DFT results

r²SCAN run on BaSr2CaZr2Ti2O12 in R3m (remark: doubtful: the cell and its end members may not have kept one structure) finished: energy of mixing ΔE_mix (reference states: BaSr3Zr2Ti2O12 and BaCa3Zr2Ti2O12, both in space group R3m) = 0.861 meV per atom